Simulation summary

Within r2SCAN+rVV10, the reaction Cl* + H* → HCl(g) (recombinative desorption) at two bonded surface atoms (Ge-Cl and Ge-H) on otherwise H-passivated Si(110) surface (cell cross-section 1.25 nm² parallel to the surface) is found to have a ΔZPE‡ of -0.09 eV and a zero-point energy correction to the reaction energy to the separated products of -0.07 eV.
Within r2SCAN+rVV10, the reaction Ga-O-H* + Hf(NMe2)4 → Ga-O-Hf(NMe2)3* + HNMe2 (next cycle's ligand exchange; following O-H* + GaMe3 → O-GaMe2* + CH4 and then O-GaMe2* + H2O → O-GaMe(OH)* + CH4 and then O-GaMe(OH)* + H2O → O-Ga(OH)2* + CH4; the grafted Ga is bonded to one O and one OH of the surface) on α-cristobalite SiO₂(101) surface with a single-silanol density of 4.9 nm⁻² (cell cross-section 1.63 nm² parallel to the surface) (remark: other bonds change too) is found to have a ZPVE correction to the barrier height, referenced to the path's starting point of -0.08 eV, a ΔZPE of the transition state relative to the separated reactants of -0.04 eV and a difference in zero-point energy between the separated products and the separated reactants (products minus reactants) of 0.03 eV.
Within r2SCAN+rVV10, the reaction N2H4 → NHNH2* + H* (dissociative adsorption) on bare Si(100), with buckled dimers (p(2×2)) (1.18 nm² cell) is found to have a ZPE correction to the activation energy relative to the adsorbed state of -0.20 eV, a zero-point energy of the transition state relative to that of the isolated reactants of -0.10 eV, a ΔE_ZPE for reactant adsorption before reaction of 0.10 eV and a zero-point correction to the reaction energy (from the separated reactants to the product) of -0.05 eV.
The reaction H* + H* → H2(g) (recombinative desorption) at the two atoms of one dimer (Ge-H and Ge-H) on otherwise clean Ge(001) surface in its 2×1 reconstruction under −1.5% in-plane strain (cell cross-section 2.48 nm² parallel to the surface) was studied in r2SCAN+rVV10 (remark: other bonds change too; the surface rearranged as it relaxed), where its ΔZPE‡ equals -0.11 eV and its zero-point energy correction to the reaction energy to the separated products equals -0.13 eV.
The ligand transfer F* + SiHCl(CH3)2 → Cl* + SiHF(CH3)2, which hands Cl to a top Al atom (originally bonded to 2 O and 2 F) on amorphous Al₂O₃ with 7.2×10¹⁴ F atoms/cm² (simulation cell with a 1.11 nm² cross-section parallel to the surface) was studied in r2SCAN+rVV10 (remark: one patch of a glass that a learned potential made; the surface is metastable, as it has a lower form), where its ZPE correction to the activation energy from the adsorbed state equals -0.03 eV, its zero-point correction to the apparent activation barrier, measured from the separated reactants equals 0.03 eV, its zero-point vibrational energy correction to the adsorption energy before reaction equals 0.06 eV and its reaction ZPE change, ΔZPE_rxn (separated products minus separated reactants) equals 0.00 eV.
The etch step (*N)2(*NH)Si(NH2) + H2O(g) → (*N)2(*NH)Si(OH) + NH3(g) (H2O replacing NH2) on β-Si₃N₄(0001) surface with 6.0 NH₂ and 6.0 NH groups per nm² (simulation cell with a 1.50 nm² cross-section parallel to the surface) was studied in r2SCAN+rVV10, where its ZPE correction to the activation energy from the adsorbed state equals 0.02 eV, its zero-point correction to the apparent activation barrier, measured from the separated reactants equals 0.11 eV, its zero-point vibrational energy correction to the adsorption energy before reaction equals 0.09 eV and its reaction ZPE change, ΔZPE_rxn (separated products minus separated reactants) equals 0.03 eV.
Within r2SCAN+rVV10, the etch step CH3Cl(g) → CH3 (on 1 O) + Cl (on 1 Sn) (CH3Cl breaking its C-Cl bond) on clean rutile SnO₂(110) surface (computational cell spanning 1.29 nm² in the surface plane) (remark: sensitive to the slab's thickness) is found to have a zero-point energy correction to the barrier relative to the adsorbed reactant of -0.01 eV, a ZPE(TS) − ZPE(separated reactants) of 0.03 eV, a ΔZPE_ads (before reaction) of 0.04 eV and a zero-point energy difference, product minus isolated reactants of 0.07 eV.
The ligand transfer F* + SiCl2(CH3)2 → Cl* + SiFCl(CH3)2, which hands Cl to a top Al atom (originally bonded to 4 F and 2 O) on glassy AlOF (simulation cell with a 1.39 nm² cross-section parallel to the surface) was studied in r2SCAN+rVV10 (remark: one site of one small amorphous model; the starting site has a lower form), where its ZPE correction to the activation energy from the adsorbed state equals -0.02 eV, its zero-point correction to the apparent activation barrier, measured from the separated reactants equals -0.02 eV, its zero-point vibrational energy correction to the adsorption energy before reaction equals 0 eV and its reaction ZPE change, ΔZPE_rxn (separated products minus separated reactants) equals 0.00 eV.
The reaction O-H* + AlCl3 → O-AlCl2* + HCl (first ligand exchange) on hydroxylated monoclinic HfO2(-111), with 2.3 terminal OH and 2.3 bridging OH per nm² (calculated in a cell of 1.31 square nanometers) was studied in r2SCAN+rVV10 (remark: other bonds change too; the saddle covers only part of the step; the saddle may be that of another motion), where its zero-point correction to the activation barrier (from the start of the path) equals 0.00 eV and its zero-point energy of the transition state relative to that of the isolated reactants equals 0.03 eV.
Within r2SCAN+rVV10, the reaction Et* + H* → C2H6 (ligand's removal by adsorbed hydrogen; following C2H6 → Et* + H*) on Ru(0001) surface, no adsorbates or surface termination groups (cell cross-section 1.01 nm² parallel to the surface) is found to have a ΔZPE‡ of -0.01 eV and a zero-point energy correction to the reaction energy to the separated products of 0.15 eV.
Within r2SCAN+rVV10, the ligand transfer O* + SF4 → O-SF3* + F*, which hands F to a top Zn atom (originally bonded to 3 O) on pristine wurtzite ZnO(101̄0) (simulation cell with a 1.34 nm² cross-section parallel to the surface) is found to have a ZPE correction to the activation energy from the adsorbed state of 0.00 eV, a zero-point correction to the apparent activation barrier, measured from the separated reactants of -0.01 eV, a zero-point vibrational energy correction to the adsorption energy before reaction of -0.01 eV and a difference in zero-point vibrational energy between the product and the separated reactants of 0.00 eV.
The reaction Zn(CH3)2(g) → ZnCH3* + CH3* (dissociative adsorption) at the two atoms of one dimer (bare As and bare As) on β phase of the clean GaAs(001)-c(4×4) surface (at the center dimer of a dimer block, 1.28 nm² supercell) was studied in r2SCAN+rVV10 (remark: other bonds change too), where its ZPE correction to the activation barrier, relative to the adsorbed state equals -0.02 eV, its ΔZPE of the transition state relative to the separated reactants equals 0.01 eV and its zero-point vibrational contribution to the energy of reaction, with the separated reactants as the zero of energy and the product as the final state equals 0.06 eV.
The reaction SiH3(g) + H* → SiH4(g) (abstraction by a radical) at a surface Si atom on 4H-SiC(112̄0) covered with H (cell cross-section 1.07 nm² parallel to the surface) was studied in r2SCAN+rVV10, where its ZPE correction to the activation barrier, relative to the adsorbed state equals -0.11 eV, its ΔZPE of the transition state relative to the separated reactants equals -0.09 eV, its ΔE_ZPE of adsorption, prior to reaction equals 0.02 eV and its difference in zero-point energy between the separated products and the separated reactants (products minus reactants) equals 0.03 eV.
The etch step HF(g) → F (on 2 Cu) + H (on 3 Cu) (HF breaking its H-F bond) on Cu(110) at zero adsorbate coverage (simulation cell with a 1.08 nm² cross-section parallel to the surface) was studied in r2SCAN+rVV10, where its ZPE correction to the activation energy from the adsorbed state equals -0.16 eV, its zero-point correction to the apparent activation barrier, measured from the separated reactants equals -0.14 eV, its zero-point vibrational energy correction to the adsorption energy before reaction equals 0.02 eV and its difference in zero-point vibrational energy between the product and the separated reactants equals -0.04 eV.
Within r2SCAN+rVV10, the reaction O-H* + Hf(NMe2)4 → O-Hf(NMe2)3* + HNMe2 (first ligand exchange) on hydroxylated bixbyite In₂O₃(111), OH_br density = 3.4 nm⁻² (br = bridging) (cell cross-section 1.78 nm² parallel to the surface) is found to have a ZPE correction to the activation barrier, relative to the adsorbed state of -0.10 eV, a ΔZPE of the transition state relative to the separated reactants of -0.08 eV, a ΔE_ZPE of adsorption, prior to reaction of 0.03 eV and a difference in zero-point energy between the separated products and the separated reactants (products minus reactants) of 0.06 eV.
The reaction O-SnMe3* + H2O → O-SnMe2(OH)* + CH4 (co-reactant's ligand exchange; following O-H* + SnMe4 → O-SnMe3* + CH4; the grafted Sn is bonded to one O of the surface) on amorphous InGaZnO₄ surface bearing 6.9 OH groups per nm² (cell cross-section 1.16 nm² parallel to the surface) was studied in r2SCAN+rVV10 (remark: one patch of a glass that a learned potential made), where its ZPE correction to the activation barrier, relative to the adsorbed state equals -0.14 eV, its ΔZPE of the transition state relative to the separated reactants equals -0.03 eV, its ΔE_ZPE of adsorption, prior to reaction equals 0.10 eV and its difference in zero-point energy between the separated products and the separated reactants (products minus reactants) equals 0.05 eV.
The reaction H* + H* → H2(g) (recombinative desorption) at two bonded surface atoms (Ga-H and N-H) on otherwise clean GaN(10-10), with one Al atom in the nearest like top site that isn't bonded to the site (cell cross-section 1.32 nm² parallel to the surface) was studied in r2SCAN+rVV10, where its ΔZPE‡ equals -0.15 eV and its zero-point energy correction to the reaction energy to the separated products equals -0.24 eV.
The reaction PH3(g) → PH2* + H* (dissociative adsorption; PH2 goes to the Ge atom and H to the Sn atom) at the two atoms of one dimer (bare Ge and bare Sn) on clean Ge(001)-(2×1) (cell cross-section 2.56 nm² parallel to the surface) was studied in r2SCAN+rVV10, where its ZPE correction to the activation barrier, relative to the adsorbed state equals -0.12 eV, its ΔZPE of the transition state relative to the separated reactants equals -0.03 eV, its ΔE_ZPE of adsorption, prior to reaction equals 0.08 eV and its zero-point vibrational contribution to the energy of reaction, with the separated reactants as the zero of energy and the product as the final state equals 0.01 eV.